Calculated properties

[PET-MAD-S 1.6 (machine-learned potential)] Y4HfZrO10 [Amm2], Sc substitutional on Y (ScY) (site 1 of 2), 1 in 8: substitution energy = 0.25 eV
[SevenNet-l3i5 (machine-learned potential)] Sc3Al2N5 [C2/m], Si substitutional on N (SiN) (next to 4 Al and 2 Sc), 1 in 15: substitution energy = 5.62 eV
[PET-OMat-S (machine-learned potential)] monoclinic K2H4PN [Pm], Rb substituting for K (14-fold site), on 1 of 8 sublattice sites: substitution energy = 0.04 eV
[rev-vdW-DF2] TaNbC2 [R-3m], vanadium substitutional on Nb, 1 in 7 (remark: doubtful: it includes the strain energy of another functional's geometry): substitution energy = 0.45 eV
[PBE] Ta2NbN3 [P-62m], Bi substituting for Nb, 1 in 6 (remark: doubtful: it includes the strain energy of another functional's geometry): substitution energy = 7.68 eV
[SevenNet-l3i5 (machine-learned potential)] BaMg2Tl [Fm-3m], Hg substitutional on Tl (HgTl), 1 in 8: substitution energy = -0.12 eV
[SevenNet-0 (machine-learned potential)] GaAl3 [Cmmm], Hg substitutional on Al (HgAl) (next to 8 Al and 4 Ga), 1 in 24: substitution energy = 0.37 eV
[PBEsol] AgAl [P3m1], Pb substitutional on Ag (PbAg) (site 1 of 4), 1 in 16 (remark: doubtful): substitution energy = 0.63 eV